Compound  System  Method  Remark  Adsorption energy relative to the isolated gas-phase atom (positive = exothermic) [eV]
isolated Ti adatom on H-passivated Si(111) with one H per top-layer Si atom  including reactions with the surface  r2SCAN+rVV10  this method missed its lab check; it reacts with the surface, and a lower structure may well be missing  2.92
a single Sb adatom on hydroxylated monoclinic HfO2(-111), with 2.3 terminal OH and 2.3 bridging OH per nm²  unreacted with the surface  HSE06+D3(BJ)//r2SCAN+rVV10  the same calculation in r2SCAN+rVV10 missed its lab check  1.06